Computed values

the reaction Mo(CH3C(CH2)(CH3)N)((CH3)3CN)(N(CH3)2)2* → Mo((CH3)3CN)(N(CH3)2)2* + CH3C(CH2)(CH3)N* on Mo/Si-terminated tetragonal MoSi2(110) was studied in harmonic transition-state theory on RPBE//rev-vdW-DF2 (remark: the barrier may be too low, as DFT didn't follow the whole path), where its log10 of the rate constant of the forward reaction in s⁻¹ at 200 °C equals 12.1, its log10 of the rate constant of the forward reaction in s⁻¹ at 300 °C equals 12.4, its log10 of the rate constant of the forward reaction in s⁻¹ at 400 °C equals 12.5 and its log10 of the reverse rate coefficient in s⁻¹ per surface site at 300 °C, for unit coverages of the reacting species equals -3.2.
Within r2SCAN with a full core hole, an O atom (neighbours Ga at 1.84 Å (which has 4 O), Ga at 1.88 Å (4 O), In at 2.15 Å (6 O)) in amorphous indium gallium zinc oxide with an atomic ratio of In:Ga:Zn = 1:4:1 (defect-free, melt-quenched sample 8, broadened by 1 eV, energy scale aligned to the experimental peak of ZnO) (remark: not checked against measurements; a learned potential made the glass) is found to have an O K-edge absorption cross section at the 1st of 2 peaks of 1.06 Mb and a cross section at the 2nd of 2 maxima in the O K-edge NEXAFS of 0.93 Mb.